r²SCAN gives Ca at the Σ7 (321)[-111] symmetric tilt grain boundary in bcc Mo (substituting for Mo 3.6 Å from the boundary plane, one solute atom per 0.93 nm²) (remark: this method missed its lab check) an E$_{seg}$ vs. substitutional solute in bulk Mo (E$_{seg}$ < 0: segregation favored) of -0.22 eV.